Crystal  Symmetry  System  Functional  Result
In2Sr  #194  -  r2SCAN meta-GGA  intraband plasma frequency Ωp 1.6 eV; root mean square electron velocity on the Fermi surface 0.55 ×10⁶ m/s; logarithmic average phonon frequency ω_log 10 meV; Allen–Dynes root-mean-square phonon frequency ω2 12 meV; product λ⟨ω²⟩ of electron-phonon coupling strength and mean-square phonon energy 13 meV²; median phonon energy weighted by α²F(ω)/ω 11 meV
Mo4Bi2BaO16  #15  at 300 K  r2SCAN meta-GGA  a-axis κph within one 100 nm crystallite 1.2 W/m-K; lattice thermal conductivity κL of an individual 100 nm crystallite along the b axis 1.1 W/m-K; κL along c in a single 100 nm grain 0.82 W/m-K